shorted capacitor of tetragonal (P4mm) BaTiO$_{3}$ (001) on SrO-ended SrRuO$_{3}$(001) and under Au(001), 17 cation planes terminated by TiO$_{2}$, cubic perovskite SrRuO$_{3}$ and fcc Au electrodes strained to the film, abrupt, single domain, P pointing away from the top electrode, planes numbered from the top electrode by r2SCAN+rVV10 (remark: not checked against measurements) => N(E$_{F}$) in cation plane 13 0.00052 per eV per cation, N(E$_{F}$) in cation plane 14 3.6e-05 per eV per cation, N(E$_{F}$) in cation plane 15 0.0058 per eV per cation, N(E$_{F}$) in cation plane 16 0.0012 per eV per cation, N(E$_{F}$) in cation plane 17 0.078 per eV per cation
tetragonal P4mm PbZr$_{0.5}$Ti$_{0.5}$O$_{3}$(001) ferroelectric capacitor with Ni(001) electrodes under short-circuit boundary conditions, 17 cation planes thick, ending in PbO, ordered alloy, fcc Ni strained to fit the film, single domain, planes counted from the interface that the polarization points away from by r2SCAN+rVV10 (remark: not checked against measurements; an interface reacted) => N(E$_{F}$) in cation plane 13 9.4e-05 per eV per cation, N(E$_{F}$) in cation plane 14 0.00063 per eV per cation, N(E$_{F}$) in cation plane 15 0.0038 per eV per cation, N(E$_{F}$) in cation plane 16 0.017 per eV per cation, N(E$_{F}$) in cation plane 17 0.14 per eV per cation